Simulation summary

Compound & Symmetry & Functional & Remark & ΔE_mix vs. R3̄ SiSbSe₃ and R3̄ GeSbSe₃ [meV/atom] \\
\hline
SiGeSb₂Se₆ & R3, rhombohedral & DFT-LDA & doubtful: it includes the strain energy of another functional's geometry & -1.183 \\